Calculated properties

formula  space group  case  functional  remark  result
Hf2AsP  R3m  (11-20) slab, 5.5 Å film  r2SCAN  -  average distance from each atom to its closest neighbor 2.530 angstrom; film thickness (nucleus to nucleus) 4.060 angstrom; minimum nearest-neighbour distance 2.443 angstrom
intermetallic CaScTaIr2  -  (100)-oriented slab, about 9 Å thick, with Rh for the outermost Ir  PBEsol  -  average distance from each atom to its closest neighbor 2.607 angstrom; separation of the outermost nuclei along the surface normal 6.820 angstrom; first-neighbor distance from a substitutional site to the film's host atoms 2.404 angstrom
intermetallic MgHfZrAg  P4mm  (110) slab, 6.7 Å film  r2SCAN  -  average distance from each atom to its closest neighbor 2.873 angstrom; film thickness (nucleus to nucleus) 4.512 angstrom; minimum nearest-neighbour distance 2.786 angstrom
CeY3S6  P21/m  (010) surface, 3.9 Å film  PBEsol  -  average distance from each atom to its closest neighbor 2.597 angstrom; film thickness (nucleus to nucleus) 3.817 angstrom; minimum nearest-neighbour distance 2.557 angstrom
HfZr3Se8  R-3m  sheet, 2 layers  HSE06+D3  -  average distance from each atom to its closest neighbor 2.671 angstrom; separation of the outermost nuclei along the surface normal 9.613 angstrom; mean layer spacing 6.479 angstrom
Ti3CrN4  R-3m  (11-20) surface, 7.4 Å film  PBEsol  doubtful  average distance from each atom to its closest neighbor 1.987 angstrom; film thickness (nucleus to nucleus) 5.924 angstrom; minimum nearest-neighbour distance 1.891 angstrom
hafnium zirconium vanadium sulfide (HfZrVS6)  Cm  2D form, 2 layers  r²SCAN+D3(BJ)  -  average distance from each atom to its closest neighbor 2.436 angstrom; separation of the outermost nuclei along the surface normal 8.808 angstrom; mean layer spacing 5.787 angstrom
Ga3AlN4  Cm  (010) surface, 7.9 Å film  r2SCAN  -  average distance from each atom to its closest neighbor 1.873 angstrom; film thickness (nucleus to nucleus) 6.438 angstrom; minimum nearest-neighbour distance 1.786 angstrom
RbCaCl3  P4/mbm  (101) surface, 6.5 Å film  HSE06  -  average distance from each atom to its closest neighbor 2.804 angstrom; film thickness (nucleus to nucleus) 6.027 angstrom; minimum nearest-neighbour distance 2.628 angstrom
intermetallic TiCoAl  P6_3/mmc  (10-10) slab, 10.8 Å film  r2SCAN  -  average distance from each atom to its closest neighbor 2.379 angstrom; film thickness (nucleus to nucleus) 9.444 angstrom; minimum nearest-neighbour distance 2.105 angstrom
Rb2Si2Se5  C2/c  (100) slab, 7.9 Å film  PBEsol  -  average distance from each atom to its closest neighbor 2.478 angstrom; film thickness (nucleus to nucleus) 5.516 angstrom; minimum nearest-neighbour distance 2.179 angstrom
Fe2P2O7  -  (010)-oriented slab, about 12 Å thick, with Cr for the outermost Fe  PBEsol  -  average distance from each atom to its closest neighbor 1.617 angstrom; separation of the outermost nuclei along the surface normal 10.83 angstrom; first-neighbor distance from a substitutional site to the film's host atoms 1.955 angstrom
SrPdAs  P63/mmc  (11-20) surface, 8.5 Å film  PBEsol  -  average distance from each atom to its closest neighbor 2.651 angstrom; film thickness (nucleus to nucleus) 6.549 angstrom; minimum nearest-neighbour distance 2.399 angstrom
tantalum nitride (TaN)  P-62m  (10-10) slab, 7.5 Å film  r2SCAN  -  average distance from each atom to its closest neighbor 2.087 angstrom; film thickness (nucleus to nucleus) 5.639 angstrom; minimum nearest-neighbour distance 2.048 angstrom
sodium aluminum silicide (NaAlSi)  P4/nmm  (100) slab, 10.3 Å film  r2SCAN  -  average distance from each atom to its closest neighbor 2.705 angstrom; film thickness (nucleus to nucleus) 8.368 angstrom; minimum nearest-neighbour distance 2.425 angstrom
Y2C  -  (11-20) film, about 7 Å thick, with Lu for the outermost Y  PBEsol  -  average distance from each atom to its closest neighbor 2.252 angstrom; separation of the outermost nuclei along the surface normal 5.134 angstrom; first-neighbor distance from a substitutional site to the film's host atoms 2.238 angstrom
Sn2Se3Te  Pmn2_1  2D form, 2 layers  r²SCAN+D3(BJ)  -  average distance from each atom to its closest neighbor 2.747 angstrom; separation of the outermost nuclei along the surface normal 9.711 angstrom; mean layer spacing 6.333 angstrom
intermetallic Fe4Pd5  I4/mmm  (110) slab, 11.3 Å film  PBEsol  -  average distance from each atom to its closest neighbor 2.581 angstrom; film thickness (nucleus to nucleus) 9.614 angstrom; minimum nearest-neighbour distance 2.514 angstrom
tantalum vanadium telluride (TaV3Te8)  R-3m  2D form, 2 layers  r²SCAN+D3(BJ)  -  average distance from each atom to its closest neighbor 2.710 angstrom; separation of the outermost nuclei along the surface normal 10.64 angstrom; mean layer spacing 6.907 angstrom
ScBi2SbSe6  Cm  sheet, 2 layers  HSE06+D3  -  average distance from each atom to its closest neighbor 2.743 angstrom; separation of the outermost nuclei along the surface normal 16.59 angstrom; mean layer spacing 9.810 angstrom
MoW2Ge3Si3  I4mm  (110) slab, 6.9 Å film  PBEsol  -  average distance from each atom to its closest neighbor 2.536 angstrom; film thickness (nucleus to nucleus) 5.072 angstrom; minimum nearest-neighbour distance 2.476 angstrom
rhenium chromium oxide (ReCr2O6)  P4_2/mnm  (001) slab, 9.0 Å film  r2SCAN  -  average distance from each atom to its closest neighbor 1.878 angstrom; film thickness (nucleus to nucleus) 7.303 angstrom; minimum nearest-neighbour distance 1.850 angstrom
intermetallic Co3AgCu2  P3m1  (11-20) slab, 6.4 Å film  r2SCAN  -  average distance from each atom to its closest neighbor 2.410 angstrom; film thickness (nucleus to nucleus) 5.930 angstrom; minimum nearest-neighbour distance 2.287 angstrom
Cr2SbTe6  P-31m  (11-20) surface, 14.0 Å film  PBEsol  not the ground state  average distance from each atom to its closest neighbor 2.638 angstrom; film thickness (nucleus to nucleus) 12.83 angstrom; minimum nearest-neighbour distance 2.516 angstrom
Cu2TeBr6  R-3  2D form, 2 layers  HSE06+D3  -  average distance from each atom to its closest neighbor 2.415 angstrom; separation of the outermost nuclei along the surface normal 9.826 angstrom; mean layer spacing 6.599 angstrom
indium bismuth oxide (InBiO4)  Cmmm  (100) slab, 10.2 Å film  r2SCAN  -  average distance from each atom to its closest neighbor 2.085 angstrom; film thickness (nucleus to nucleus) 9.432 angstrom; minimum nearest-neighbour distance 2.022 angstrom
intermetallic Mg8ScPt6  R-3  (0001) slab, 10.8 Å film  r2SCAN  -  average distance from each atom to its closest neighbor 2.688 angstrom; film thickness (nucleus to nucleus) 9.120 angstrom; minimum nearest-neighbour distance 2.686 angstrom
Hf5S5Se3Te2  Cm  2D form, 2 layers  HSE06+D3  -  average distance from each atom to its closest neighbor 2.598 angstrom; separation of the outermost nuclei along the surface normal 9.726 angstrom; mean layer spacing 6.421 angstrom
CdAg2GeSe3Te  Cm  (010) slab, 16.8 Å film  HSE06  -  average distance from each atom to its closest neighbor 2.499 angstrom; film thickness (nucleus to nucleus) 16.66 angstrom; minimum nearest-neighbour distance 2.299 angstrom
platinum palladium silver boride (PtPdAgB)  R3m  (11-20) slab, 4.6 Å film  r2SCAN  -  average distance from each atom to its closest neighbor 2.208 angstrom; film thickness (nucleus to nucleus) 3.177 angstrom; minimum nearest-neighbour distance 1.971 angstrom
cobalt nitride (Co2N)  P-31m  (11-20) slab, 4.6 Å film  PBEsol  -  average distance from each atom to its closest neighbor 1.801 angstrom; film thickness (nucleus to nucleus) 3.402 angstrom; minimum nearest-neighbour distance 1.758 angstrom
intermetallic Co3Al4  R-3m  (10-11) slab, 3.4 Å film  r2SCAN  -  average distance from each atom to its closest neighbor 2.345 angstrom; film thickness (nucleus to nucleus) 2.441 angstrom; minimum nearest-neighbour distance 2.306 angstrom